Calculated properties

## low-density amorphous InGaZnO4 (5.24 g/cm³), O atom (neighbours Ga at 1.89 Å (which has 4 O), In at 2.25 Å (5 O), In at 2.29 Å (5 O), In at 2.36 Å (5 O); 2.66 Å from the defect) at an O vacancy (charge +2; the missing O was bonded to 1 In, 1 Ga and 1 Zn; nearest metals In at 2.2 Å, Zn at 2.7 Å, Ga at 2.8 Å, Zn at 3.0 Å and Zn at 3.2 Å), convolved with a 1 eV broadening function, energies calibrated on the observed peak of ZnO
r2SCAN with a full core hole results
remark: such values missed their lab check; a learned potential made the glass
photon energy at which the O K-edge absorption cross section first reaches 0.25 Mb: 531.29 eV
O K-edge XAS centroid (528–548 eV): 538.40 eV
1st peak energy in O K-XANES (of 4 peaks): 532.3 eV
O K-edge XAS peak position (peak 2 of 4): 536.3 eV
oxygen K-edge NEXAFS peak position (3rd peak out of 4): 539.7 eV
O K-edge XANES peak energy (peak 4 of 4): 543.3 eV

## amorphous oxide with a metal composition of In:Ga:Zn = 10:1:1, metal with a share of the trapped electrons at an O vacancy holding one H (charge -1; with two electrons trapped on metals)
HSE06 on r2SCAN geometries results
remark: such values missed their lab check, which had only other elements; a learned potential made the glass; most sites may ionize in a larger cell; some sites aren't minima in HSE06; some sites include a lasting rearrangement of the glass; most sites are probably less stable than at charge +1
mean magnitude of the ¹¹⁵In quadrupolar coupling constant C_Q over the 20 sites coordinated by 4 O: 243 MHz